First-principles data

* hydroxylated monoclinic HfO2(-111), with 2.3 terminal OH and 2.3 bridging OH per nm², surface Hf atom (bonded to 6 O, and to F of the adsorbate; 1.9 Å below the adsorbate-free surface's top heavy atom) beside intact adsorbed hexafluoroacetylacetone (enol), coverage 0.76 per nm²: r²SCAN on r²SCAN+rVV10 geometries (remark: at best metastable, as a reacted form is lower; a bond of the surface opens) Bader charge of Hf (ground state) 2.65 e, Bader charge of Hf (with the core hole, counting its charge) 2.79 e
* α-cristobalite SiO2(101) with 4.9 single silanols per nm², Hf atom (in Cl3H2HfO3Ti; bonded to 3 O, and to 2 O of the surface) of the adsorbed product of the step Hf-O-H* + TiCl4 → Hf-O-TiCl3* + HCl (earlier: HfCl4 binds at O-H and loses Cl as HCl, then H2O replaces the grafted group's Cl with OH, releasing HCl (three times)), coverage 0.61 per nm²: r²SCAN on r²SCAN+rVV10 geometries (remark: the product may have lower forms) Bader charge of Hf (ground state) 2.62 e, Bader charge of Hf (with the core hole, counting its charge) 2.79 e, adsorbate's gain of Bader electrons with the core hole (which overstates the charge transfer) 0.32